r2SCAN gives an O atom (bonded to 2 In and 1 Ga; 3.93 Å from the defect) at an O vacancy (charge +2; the missing O was bonded to 2 In and 1 Ga; nearest metals Ga at 2.1 Å, In at 2.3 Å, In at 2.4 Å, In at 3.4 Å and In at 3.6 Å) in amorphous indium-gallium oxide (2:1 In:Ga) (remark: such values missed their lab check; a learned potential made the glass) a ¹⁷O quadrupole coupling constant (C_Q) of 3.65 MHz and an EFG tensor asymmetry of 0.77.

LAK on r2SCAN geometries gives an O atom (bonded to 2 Ga and 1 Zn; to 2 Ga and 2 Zn without the defect; 3.09 Å from the defect) at interstitial H (charge -1; as H on metal; nearest metals Zn at 1.6 Å, Zn at 1.8 Å, Ga at 2.5 Å, Zn at 3.1 Å and Zn at 3.3 Å) in amorphous In-Ga-Zn oxide (In:Ga:Zn = 1:3:6) (remark: such values missed their lab check; a learned potential made the glass; usually not the lowest form at this charge) a ¹⁷O quadrupole coupling constant (C_Q) of -2.85 MHz.

HSE06 on r2SCAN geometries gives an O atom (bonded to 4 Ga; 3.84 Å from the defect) at interstitial H (charge -1; as a hydroxyl; nearest metals Zn at 2.3 Å, Ga at 2.3 Å, Ga at 2.4 Å, Ga at 2.7 Å and Ga at 3.0 Å) in amorphous gallium-zinc oxide (5:1 Ga:Zn) (remark: such values missed their lab check; a learned potential made the glass; metals trap two of the electrons; includes a lasting rearrangement of the glass) a ¹⁷O quadrupole coupling constant (C_Q) of 2.10 MHz.

r2SCAN with semicore states gives an O atom (bonded to 3 In at 2.07 to 2.16 Å) in amorphous In-Ga oxide (In:Ga = 1:1) (defect-free, quenched sample 8) (remark: such values missed their lab check; a learned potential made the glass; the sign means little, as η is near 1) a ¹⁷O quadrupole coupling constant (C_Q) of 2.92 MHz.

r2SCAN predicts that an O atom (bonded to 2 Ga and 1 Zn; 3.77 Å from the defect) at an O vacancy holding two H (charge +2; as one H on metal and a hydroxyl; the missing O was bonded to 2 Ga and 1 Zn; nearest metals Ga at 1.5 Å, Zn at 2.4 Å, Ga at 2.5 Å, Zn at 3.1 Å and Zn at 3.3 Å) in amorphous gallium-zinc oxide (1:1 Ga:Zn) (remark: such values missed their lab check; a learned potential made the glass) has a ¹⁷O quadrupole coupling constant (C_Q) of 4.83 MHz and an EFG tensor asymmetry of 0.58.

r2SCAN predicts that an O atom (bonded to 4 Zn; 3.81 Å from the defect) at interstitial H (charge +1; as a hydroxyl; nearest metals Zn at 2.4 Å, Zn at 2.5 Å, Zn at 2.5 Å, Zn at 2.6 Å and In at 2.7 Å) in amorphous indium-zinc oxide (1:5 In:Zn) (remark: such values missed their lab check; a learned potential made the glass) has a ¹⁷O quadrupole coupling constant (C_Q) of 2.79 MHz and an EFG tensor asymmetry of 0.38.

HSE06 on r2SCAN geometries predicts that an O atom (bonded to 3 In and 1 Zn; 3.53 Å from the defect) at interstitial H (charge -1; as H on metal; nearest metals Zn at 1.6 Å, In at 2.2 Å, Zn at 2.4 Å, In at 3.1 Å and Zn at 3.1 Å) in amorphous In-Zn oxide (In:Zn = 1:2) (remark: such values missed their lab check; a learned potential made the glass; usually not the lowest form at this charge) has a ¹⁷O quadrupole coupling constant (C_Q) of -1.94 MHz.

r2SCAN with semicore states gives an O atom (bonded to 1 Ga and 3 Zn at 1.87 to 2.09 Å) (the higher in coupling of 2 such) in amorphous Ga-Zn oxide (Ga:Zn = 1:5) (defect-free, quenched sample 4) (remark: such values missed their lab check; a learned potential made the glass; the sign means little, as η is near 1) a ¹⁷O quadrupole coupling constant (C_Q) of 2.72 MHz.

LAK on r2SCAN geometries gives an O atom (bonded to 2 In and 1 Zn; 3.27 Å from the defect) at two interstitial H from a split H2 (charge 0; as one H on metal and a hydroxyl; the metals nearest to either H are In at 1.8 Å, Zn at 2.3 Å, Zn at 2.4 Å, In at 2.8 Å and In at 2.8 Å) in amorphous In-Zn oxide (In:Zn = 5:1) (remark: such values missed their lab check; a learned potential made the glass) a ¹⁷O quadrupole coupling constant (C_Q) of 3.08 MHz.

HSE06 on r2SCAN geometries predicts that an O atom (bonded to 1 In and 2 Ga; 3.83 Å from the defect) at interstitial H (charge -1; as a hydroxyl; nearest metals In at 2.5 Å, Zn at 2.7 Å, Zn at 2.7 Å, In at 3.6 Å and Ga at 3.6 Å) in amorphous InGaZnO4 of low density (4.75 g/cm³) (remark: such values missed their lab check; a learned potential made the glass; metals trap two of the electrons, and in HSE06 such forms are almost never as stable as charge +1) has a ¹⁷O quadrupole coupling constant (C_Q) of -5.61 MHz.

HSE06 on r2SCAN geometries predicts that an O atom (bonded to 2 In and 2 Zn; 3.18 Å from the defect) at an O vacancy holding one H (charge -1; as H on metal; the missing O was bonded to 1 Ga and 3 Zn; nearest metals Ga at 1.8 Å, Zn at 1.9 Å, Zn at 2.5 Å, Zn at 2.9 Å and Zn at 3.3 Å) in amorphous In-Ga-Zn oxide (In:Ga:Zn = 2:1:3) (remark: such values missed their lab check; a learned potential made the glass; it may ionize in a larger cell; metals trap two of the electrons, and in HSE06 such forms are almost never as stable as charge +1) has a ¹⁷O quadrupole coupling constant (C_Q) of 1.63 MHz.

LAK on r2SCAN geometries predicts that an O atom (bonded to 3 Ga; 2.65 Å from the defect) at an O vacancy (charge +2; the missing O was bonded to 4 Ga; nearest metals Ga at 2.1 Å, Ga at 2.1 Å, Ga at 2.3 Å, Ga at 2.4 Å and Ga at 3.1 Å) in am-Ga2O3 (remark: such values missed their lab check; a learned potential made the glass) has a ¹⁷O quadrupole coupling constant (C_Q) of 5.73 MHz.

r2SCAN predicts that an O atom (bonded to 1 Ga and 3 Zn; 3.37 Å from the defect) at an O vacancy (charge 0; the missing O was bonded to 2 Ga and 1 Zn; nearest metals Zn at 1.5 Å, Ga at 1.9 Å, Ga at 2.4 Å, Zn at 3.2 Å and Zn at 3.4 Å) in amorphous Ga-Zn oxide (Ga:Zn = 1:2) (remark: such values missed their lab check; a learned potential made the glass) has a ¹⁷O quadrupole coupling constant (C_Q) of 1.95 MHz and an EFG tensor asymmetry of 0.44.

HSE06 on r2SCAN geometries gives an O atom (bonded to 2 In, 1 Ga and 1 Zn; to 1 In, 1 Ga and 1 Zn without the defect; 2.62 Å from the defect) at interstitial H (charge -1; as H on metal; nearest metals In at 1.9 Å, In at 2.0 Å, Ga at 3.0 Å, Ga at 3.2 Å and In at 3.4 Å) in amorphous mixed oxide of indium, gallium and zinc in the atomic proportions 2:3:1 (remark: such values missed their lab check; a learned potential made the glass; the structure isn't a minimum in HSE06; usually not the lowest form at this charge) a ¹⁷O quadrupole coupling constant (C_Q) of 3.09 MHz.

HSE06 on r2SCAN geometries predicts that an O atom (bonded to 2 Ga and 1 Zn; 3.88 Å from the defect) at interstitial H (charge -1; as a hydroxyl; nearest metals Ga at 2.3 Å, Zn at 2.4 Å, Ga at 2.5 Å, Ga at 2.5 Å and Zn at 2.7 Å) in amorphous gallium-zinc oxide (2:1 Ga:Zn) (remark: such values missed their lab check; a learned potential made the glass; metals trap two of the electrons; includes a lasting rearrangement of the glass) has a ¹⁷O quadrupole coupling constant (C_Q) of -5.46 MHz.

r2SCAN with semicore states gives an O atom (bonded to 1 In and 3 Zn at 1.97 to 2.14 Å) in amorphous mixed oxide of indium, gallium and zinc in the atomic proportions 2:1:2 (defect-free, quenched sample 6) (remark: such values missed their lab check; a learned potential made the glass; the sign means little, as η is near 1) a ¹⁷O quadrupole coupling constant (C_Q) of 1.72 MHz.

HSE06 on r2SCAN geometries gives an O atom (bonded to 2 Ga and 1 Zn; 2.88 Å from the defect) at interstitial H (charge -1; as H on metal; nearest metals In at 1.9 Å, In at 2.1 Å, Ga at 2.3 Å, Ga at 2.6 Å and In at 2.8 Å) in amorphous mixed oxide of indium, gallium and zinc in the atomic proportions 10:1:1 (remark: such values missed their lab check; a learned potential made the glass; usually not the lowest form at this charge) a ¹⁷O quadrupole coupling constant (C_Q) of 3.85 MHz.

r2SCAN with semicore states gives an O atom (bonded to 1 In and 2 Ga at 1.83 to 2.11 Å) in amorphous indium-gallium oxide (1:5 In:Ga) (defect-free, quenched sample 5) (remark: such values missed their lab check; a learned potential made the glass) a ¹⁷O quadrupole coupling constant (C_Q) of 4.94 MHz.

LAK on r2SCAN geometries predicts that an O atom (bonded to 4 In; 3.16 Å from the defect) at an O vacancy holding one H (charge +1; as H on metal; the missing O was bonded to 3 In; nearest metals In at 2.1 Å, In at 2.2 Å, In at 2.2 Å, In at 3.0 Å and In at 3.5 Å) in amorphous mixed oxide of indium, gallium and zinc in the atomic proportions 4:1:1 (remark: such values missed their lab check; a learned potential made the glass) has a ¹⁷O quadrupole coupling constant (C_Q) of 1.30 MHz.

r2SCAN predicts that an O atom (bonded to 4 In; 3.15 Å from the defect) at interstitial H (charge -1; as H on metal; nearest metals In at 1.8 Å, In at 2.0 Å, Zn at 2.9 Å, Zn at 3.1 Å and In at 3.4 Å) in amorphous indium-zinc oxide (2:1 In:Zn) (remark: such values missed their lab check; a learned potential made the glass; usually not the lowest form at this charge) has a ¹⁷O quadrupole coupling constant (C_Q) of 1.58 MHz and an EFG tensor asymmetry of 0.63.

HSE06 on r2SCAN geometries predicts that an O atom (bonded to 4 In; 3.54 Å from the defect) at two interstitial H from a split H2 (charge 0; as one H on metal and a hydroxyl; the metals nearest to either H are In at 1.7 Å, In at 2.7 Å, In at 2.8 Å, In at 2.9 Å and In at 3.2 Å) in amorphous In2O3 (remark: such values missed their lab check; a learned potential made the glass; includes a lasting rearrangement of the glass) has a ¹⁷O quadrupole coupling constant (C_Q) of 2.60 MHz.

HSE06 on r2SCAN geometries predicts that an O atom (bonded to 1 In and 2 Ga; 3.18 Å from the defect) at an O vacancy (charge +2; the missing O was bonded to 3 In and 1 Ga; nearest metals In at 2.4 Å, In at 2.5 Å, In at 2.5 Å, Ga at 2.5 Å and Ga at 3.2 Å) in amorphous mixed oxide of indium, gallium and zinc in the atomic proportions 1:4:1 (remark: such values missed their lab check; a learned potential made the glass; includes a lasting rearrangement of the glass) has a ¹⁷O quadrupole coupling constant (C_Q) of 3.95 MHz.

HSE06 on r2SCAN geometries gives an O atom (bonded to 3 In and 1 Ga; 3.99 Å from the defect) at an O vacancy holding two H (charge 0; as two H on metals; the missing O was bonded to 1 In, 1 Ga and 1 Zn; nearest metals Zn at 1.8 Å, Ga at 2.1 Å, In at 2.6 Å, Ga at 3.1 Å and Ga at 3.2 Å) in amorphous mixed oxide of indium, gallium and zinc in the atomic proportions 1:2:1 (remark: such values missed their lab check; a learned potential made the glass) a ¹⁷O quadrupole coupling constant (C_Q) of 3.17 MHz.

r2SCAN with semicore states gives an O atom (bonded to 1 In, 1 Ga and 2 Zn at 1.86 to 2.32 Å) in amorphous mixed oxide of indium, gallium and zinc in the atomic proportions 1:1:2 (defect-free, quenched sample 7) (remark: such values missed their lab check; a learned potential made the glass) a ¹⁷O quadrupole coupling constant (C_Q) of -2.15 MHz.